Computed values

Within r2SCAN+rVV10, strontium calcium phosphide (SrCa2P) (space group R-3m, rhombohedral) is found to have a shortest Ca–P distance of 2.83 Å and a closest Sr–Sr contact distance of 4.23 Å.
Within DFT-r2SCAN, Ga2SeS2 (space group Cc, monoclinic) is found to have a shortest Ga–S distance of 2.21 Å and a shortest Ga–Se distance of 2.42 Å.
CsYbGeS3 (space group Cmcm, orthorhombic) was studied in r2SCAN+rVV10, where its shortest Ge–S distance equals 2.30 Å, its shortest Yb–S distance equals 2.72 Å and its shortest Cs–S distance equals 3.58 Å.
Within r2SCAN+rVV10, magnesium plutonium bromide (MgPu2Br6) (space group C2/m, monoclinic) is found to have a shortest Mg–Br distance of 2.69 Å and a shortest Pu–Br distance of 2.94 Å.
Cs2SiOS2 (space group P-1) was studied in r2SCAN+rVV10, where its shortest Si–O distance equals 1.70 Å, its shortest Si–S distance equals 2.07 Å and its shortest Cs–O distance equals 2.95 Å.
C4H8Cl4O2Te (space group Cmcm, orthorhombic) was studied in r2SCAN+rVV10, where its shortest C–H distance equals 1.09 Å, its shortest C–O distance equals 1.44 Å and its shortest Te–Cl distance equals 2.36 Å.
Within DFT-r2SCAN, CaRh2P2 (space group P3221) is found to have a shortest Rh–P distance of 2.24 Å and a shortest Ca–P distance of 2.98 Å.
TiWCu (space group P4/nmm) was studied in DFT-r2SCAN, where its closest Cu–Cu contact distance equals 2.56 Å, its shortest Ti–Cu distance equals 2.63 Å and its closest W–W contact distance equals 2.70 Å.
Within DFT-r2SCAN, CuRuO(AsO4) (space group P-1) is found to have a shortest As–O distance of 1.68 Å, a shortest Cu–O distance of 1.89 Å and a shortest Ru–O distance of 1.92 Å.
Within DFT-r2SCAN, Sr7SnN6 (space group Pbcn) is found to have a shortest Sn–N distance of 2.09 Å and a shortest Sr–N distance of 2.44 Å.
intermetallic Ba8Mg2In (space group C2/m, monoclinic) was studied in DFT-r2SCAN, where its shortest Ba–In distance equals 3.61 Å and its shortest Ba–Mg distance equals 3.70 Å.
Within DFT-r2SCAN, lanthanum niobium nitride (La2Nb2N5) (space group C2/m, monoclinic) is found to have a shortest Nb–N distance of 1.88 Å and a shortest La–N distance of 2.49 Å.